DFT-PBEsol predicts that CuCoS2 [R-3m] has a bulk modulus of 117 GPa.
DFT-r2SCAN gives the neutral point defect v_{Zr} in ZrTi2N [Cmmm] (36-atom host supercell, chemical potentials taken from the elemental phases) a formation energy of 4.61 eV.
DFT-HSE06 predicts that the point defect Cd_{Mg} in MgHfIr2 [P4/mmm] (1 of 8 replaced) (remark: doubtful: it includes the strain energy of another functional's geometry) has a substitution energy of 1.27 eV.
DFT-r2SCAN gives Pd4Co3CuO8 [R-3m] a density of 7.881 g/cm³, a mean distance to the nearest neighbour of 1.925 Å, a lattice constant a of 5.703 Å, a lattice constant c of 17.82 Å, a mean distance from Co to its 6 nearest neighbours of 1.899 Å and a mean distance from Cu to its 6 nearest neighbours of 1.966 Å.
DFT-r2SCAN gives the (11-20) surface of Ti3NiS6 [R-3] (11.5-Å-thick slab) a work function of 5.50 eV.
PET-MAD-S 1.6 (machine-learned potential) gives Zr3Ir2AuAl3 [P-62m] a bulk modulus of 153 GPa.
DFT-PBEsol predicts that the neutral point defect Va_{Ta} in TaVFe4 [F-43m] (24-atom simulation cell) (remark: doubtful) has a density of states within about 0.4 eV of the Fermi level of 1.240 states/eV per atom, a spin polarisation near the Fermi level of -1.63 %, a net spin moment of the cell of 15.16 μB and a largest spin moment on one atom of 1.374 μB.
r2SCAN+rVV10 gives Sn2NiF6 [P-3] an electron effective mass of 2.08 m_e.